First-principles data

According to HSE, the complex formed by a nitrogen vacancy and a magnesium atom occupying a boron lattice site in c-BN (charge -1, spin 1/2, about Cs symmetry, nucleus: N with 4 B at 1.55 to 1.57 Å, 3.85 Å from the atom with the most spin, mean of 2 alike) has a principal ¹⁴N hyperfine value (smallest in size) of 2.57 MHz, a principal ¹⁴N hyperfine value (middle in size) of 2.60 MHz, a principal ¹⁴N hyperfine value (largest in size) of 3.68 MHz and a core-polarization part of the isotropic ¹⁴N hyperfine coupling of -0.24 MHz. According to HSE, the complex formed by a silicon atom occupying an aluminum lattice site and a hafnium atom occupying an aluminum lattice site in AlN (charge -1, spin 1/2, about Cs symmetry, nucleus: N with 1 Si at 1.85 Å, 3 Al at 1.86 to 1.93 Å and 1 Hf at 2.93 Å, 2.93 Å from the atom with the most spin) has a principal ¹⁴N hyperfine value (smallest in size) of 1.05 MHz, a principal ¹⁴N hyperfine value (middle in size) of 2.08 MHz, a principal ¹⁴N hyperfine value (largest in size) of 5.56 MHz and a core-polarization part of the isotropic ¹⁴N hyperfine coupling of -1.39 MHz. According to HSE, the complex formed by a fluorine atom occupying a nitrogen lattice site and an arsenic atom occupying a nitrogen lattice site in GaN (charge +1, spin 1/2, about C1 symmetry, nucleus: N with 4 Ga at 1.92 to 1.96 Å, 3.37 Å from the atom with the most spin, mean of 2 alike) (remark: this charge is never the stable one) has a principal ¹⁴N hyperfine value (smallest in size) of 16.6 MHz, a principal ¹⁴N hyperfine value (middle in size) of 16.7 MHz, a principal ¹⁴N hyperfine value (largest in size) of 25.9 MHz and a core-polarization part of the isotropic ¹⁴N hyperfine coupling of -2.75 MHz. According to HSE, a rhodium atom occupying a silicon lattice site in β-Si3N4 (charge 0, spin 1/2, about Cs symmetry, nucleus: N with 2 Si at 1.73 Å and 1 Rh at 2.00 Å, 2.0 Å from the atom with the most spin) has a principal ¹⁴N hyperfine value (smallest in size) of -2.09 MHz, a principal ¹⁴N hyperfine value (middle in size) of -3.22 MHz, a principal ¹⁴N hyperfine value (largest in size) of 7.89 MHz and a core-polarization part of the isotropic ¹⁴N hyperfine coupling of -2.80 MHz. According to HSE, the complex formed by a nitrogen atom occupying an oxygen lattice site and a magnesium atom occupying an indium lattice site in bixbyite In2O3 (Ia-3, No. 206) (charge +2, spin 1, on the In site with 6 O at a mean 2.19 Å, about C1 symmetry, nucleus: N with 1 O at 1.26 Å, 1 Mg at 2.33 Å and 2 In at 2.51 to 2.55 Å, part of the defect and with the most spin) has a principal ¹⁴N hyperfine value (smallest in size) of -15.6 MHz, a principal ¹⁴N hyperfine value (middle in size) of 34.8 MHz, a principal ¹⁴N hyperfine value (largest in size) of 39.1 MHz and a core-polarization part of the isotropic ¹⁴N hyperfine coupling of -33.5 MHz. According to HSE, the complex formed by a nitrogen atom occupying an arsenic lattice site and gallium on the arsenic site in GaAs (charge -1, spin 1/2, about C1 symmetry, nucleus: N with 4 Ga at 2.03 to 2.07 Å, part of the defect, 3.96 Å from the atom with the most spin) has a principal ¹⁴N hyperfine value (smallest in size) of -0.82 MHz, a principal ¹⁴N hyperfine value (middle in size) of -1.11 MHz, a principal ¹⁴N hyperfine value (largest in size) of -1.41 MHz and a core-polarization part of the isotropic ¹⁴N hyperfine coupling of 0.06 MHz.